Computed values

crystal; case; method; remark; stable charge state at the VBM of GaN [e]; stable charge state at the CBM of GaN [e]
C on Ga's site with added H near the interface of Si3N4 on the polar faces of GaN; 5.7 Å deep in GaN, interface 1, Ga-face (0001) GaN/Si3N4; TASK; "one site in one model; shallow levels aren't counted; the passivant doesn't stay bonded at the defect"; 2; 0.00
F on N's site with added H near the interface of Al2O3 on GaN(0001); 4.7 Å deep in GaN, interface 1, Ga-face (0001) GaN/Al2O3; DFT-r2SCAN; "one site in one model; shallow levels aren't counted; its depth differs with its charge"; 3; 1
O interstitial at SiO2/polar GaN interfaces; 0.2 Å into the GaN from interface 1, the Ga face, (0001), of GaN against SiO2, bonded to 4 Ga at charge +2, bonded to 3 Ga at charge -2; HISS; "one site in one model; shallow levels aren't counted; includes a wider rearrangement of the stack; the defect moves or rebonds away from this site; its depth differs with its charge"; 2; -2